Boltzmann equation in r²SCAN predicts that Cd2Ga2KRb4Se8Tl (P21) (temperature: 300) has a Tr(κ_L)/3 at room temperature from DFT (r2SCAN) and the Boltzmann transport equation of 0.25 W/m-K, a κ_lat along the lowest-conductivity axis (T = 300 K, BTE, r²SCAN) of 0.20 W/m-K, a highest-to-lowest directional ratio of lattice thermal conductivity κ_l at room temperature obtained by solving the BTE with r2SCAN force constants of 1.60, a mean relative phonon linewidth at room temperature (r2SCAN) of 6.0 % and a relative coherence contribution to the lattice thermal conductivity at room temperature (r2SCAN) of 58 %.
Boltzmann equation in r²SCAN gives Ba6Cu3Sn3SbTe16 (R3c) (temperature: 300) a Tr(κ_L)/3 at room temperature from DFT (r2SCAN) and the Boltzmann transport equation of 0.44 W/m-K, a κ_lat along the lowest-conductivity axis (T = 300 K, BTE, r²SCAN) of 0.41 W/m-K, a highest-to-lowest directional ratio of lattice thermal conductivity κ_l at room temperature obtained by solving the BTE with r2SCAN force constants of 1.19, a mean relative phonon linewidth at room temperature (r2SCAN) of 5.2 % and a relative coherence contribution to the lattice thermal conductivity at room temperature (r2SCAN) of 36 %.
Boltzmann equation in r²SCAN gives Pt6S11Sb (P2/m) (temperature: 300) a Tr(κ_L)/3 at room temperature from DFT (r2SCAN) and the Boltzmann transport equation of 30.49 W/m-K, a r2SCAN phonon thermal conductivity κ_ph in the direction of poorest heat conduction at room temperature of 1.47 W/m-K, a lattice thermal conductivity anisotropy κ_max/κ_min at room temperature (r2SCAN) of 44.0, a mean relative phonon linewidth at room temperature (r2SCAN) of 0.3 % and a ratio of coherence conductivity κ_c to total lattice thermal conductivity κ_L at room temperature (BTE with the r2SCAN functional) of 0.56 %.
Boltzmann equation in r²SCAN+rVV10 predicts that Ag2Te17 (C2) (temperature: 300) has a Tr(κ_L)/3 at room temperature from DFT (r2SCAN) and the Boltzmann transport equation of 0.54 W/m-K, a κ_lat along the lowest-conductivity axis (T = 300 K, BTE, r²SCAN) of 0.44 W/m-K, a highest-to-lowest directional ratio of lattice thermal conductivity κ_l at room temperature obtained by solving the BTE with r2SCAN force constants of 1.58, a mean phonon Γ/ω at room temperature (r2SCAN BTE) of 5.68 % and a ratio of coherence conductivity κ_c to total lattice thermal conductivity κ_L at room temperature (BTE with the r2SCAN functional) of 30.74 %.
Boltzmann equation in r²SCAN gives Cr3Lu6O40Th11 (P-42m) (temperature: 300) a Tr(κ_L)/3 at room temperature from DFT (r2SCAN) and the Boltzmann transport equation of 6.33 W/m-K, a mean relative phonon linewidth at room temperature (r2SCAN) of 2.6 % and a ratio of coherence conductivity κ_c to total lattice thermal conductivity κ_L at room temperature (BTE with the r2SCAN functional) of 16.75 %.
Boltzmann equation in r²SCAN+rVV10 gives ZnSb2 (P21/c) (temperature: 300) a Tr(κ_L)/3 at room temperature from DFT (r2SCAN) and the Boltzmann transport equation of 6.83 W/m-K, a κ_lat along the lowest-conductivity axis (T = 300 K, BTE, r²SCAN) of 5.70 W/m-K, a highest-to-lowest directional ratio of lattice thermal conductivity κ_l at room temperature obtained by solving the BTE with r2SCAN force constants of 1.58, a mean phonon Γ/ω at room temperature (r2SCAN BTE) of 0.98 % and a ratio of coherence conductivity κ_c to total lattice thermal conductivity κ_L at room temperature (BTE with the r2SCAN functional) of 1.64 %.
Boltzmann equation in r²SCAN predicts that normal spinel magnesium gallium oxide (temperature: 300) has a Tr(κ_L)/3 at room temperature from DFT (r2SCAN) and the Boltzmann transport equation of 22.45 W/m-K, a r2SCAN phonon thermal conductivity κ_ph in the direction of poorest heat conduction at room temperature of 22.5 W/m-K, a highest-to-lowest directional ratio of lattice thermal conductivity κ_l at room temperature obtained by solving the BTE with r2SCAN force constants of 1.00, a mean phonon Γ/ω at room temperature (r2SCAN BTE) of 1.43 % and a ratio of coherence conductivity κ_c to total lattice thermal conductivity κ_L at room temperature (BTE with the r2SCAN functional) of 3.55 %. Experimentally, it has a thermal conductivity of 16.26 W/(m K) (spinel, single crystal, 298 K).
Boltzmann equation in r²SCAN gives Fe6LaNaPt2Sb24 (R-3) (temperature: 300) a Tr(κ_L)/3 at room temperature from DFT (r2SCAN) and the Boltzmann transport equation of 3.13 W/m-K, a κ_lat along the lowest-conductivity axis (T = 300 K, BTE, r²SCAN) of 3.12 W/m-K, a highest-to-lowest directional ratio of lattice thermal conductivity κ_l at room temperature obtained by solving the BTE with r2SCAN force constants of 1.01, a mean phonon Γ/ω at room temperature (r2SCAN BTE) of 0.80 % and a ratio of coherence conductivity κ_c to total lattice thermal conductivity κ_L at room temperature (BTE with the r2SCAN functional) of 7.00 %.
Boltzmann equation in r²SCAN predicts that GeMnO4 (Cmmm) (temperature: 300) (remark: without scattering by spins) has a Tr(κ_L)/3 at room temperature from DFT (r2SCAN) and the Boltzmann transport equation of 45.35 W/m-K, a r2SCAN phonon thermal conductivity κ_ph in the direction of poorest heat conduction at room temperature of 31.1 W/m-K and a highest-to-lowest directional ratio of lattice thermal conductivity κ_l at room temperature obtained by solving the BTE with r2SCAN force constants of 2.11.
Boltzmann equation in r²SCAN predicts that AlAs2MgNa (P2/m) (temperature: 300) has a Tr(κ_L)/3 at room temperature from DFT (r2SCAN) and the Boltzmann transport equation of 3.19 W/m-K, a κ_lat along the lowest-conductivity axis (T = 300 K, BTE, r²SCAN) of 1.25 W/m-K, a highest-to-lowest directional ratio of lattice thermal conductivity κ_l at room temperature obtained by solving the BTE with r2SCAN force constants of 3.80, a mean phonon Γ/ω at room temperature (r2SCAN BTE) of 2.07 % and a ratio of coherence conductivity κ_c to total lattice thermal conductivity κ_L at room temperature (BTE with the r2SCAN functional) of 4.50 %.
Boltzmann equation in r²SCAN+rVV10 predicts that HgLi2SnTe4 (I-42m) (temperature: 300) has a Tr(κ_L)/3 at room temperature from DFT (r2SCAN) and the Boltzmann transport equation of 1.36 W/m-K, a κ_lat along the lowest-conductivity axis (T = 300 K, BTE, r²SCAN) of 0.93 W/m-K, a highest-to-lowest directional ratio of lattice thermal conductivity κ_l at room temperature obtained by solving the BTE with r2SCAN force constants of 1.68, a mean phonon Γ/ω at room temperature (r2SCAN BTE) of 3.37 % and a ratio of coherence conductivity κ_c to total lattice thermal conductivity κ_L at room temperature (BTE with the r2SCAN functional) of 4.34 %.
Boltzmann equation in r²SCAN gives Hf2O13Ta2Zr2 (C2/m) (temperature: 300) a Tr(κ_L)/3 at room temperature from DFT (r2SCAN) and the Boltzmann transport equation of 8.26 W/m-K, a mean relative phonon linewidth at room temperature (r2SCAN) of 2.0 % and a ratio of coherence conductivity κ_c to total lattice thermal conductivity κ_L at room temperature (BTE with the r2SCAN functional) of 7.05 %.